Simulation summary

Q: What does rev-vdW-DF2 give for dissociation of adsorbed cyclo[C(C(C)(CH2))CCC(CH3)(O)CHCH] into cyclo[C(C(C)(CH))CCC(CH3)(O)CHCH]* and H* on Ru(10-11) (remark: this method missed its lab check)?
A: The E_a from the adsorbed reactant is 0.75 eV.

Task: estimate the rev-vdW-DF2 result for cyclo[CH2CH2CH2CHCH]* → cyclo[CH2CH2CHCHCH]* + H* on Al/Rh-terminated RhAl(110) (remark: this method missed its lab check).
Answer: E_a from the adsorbed reactant 0.80 eV and TS energy vs. gas-phase reactant -0.40 eV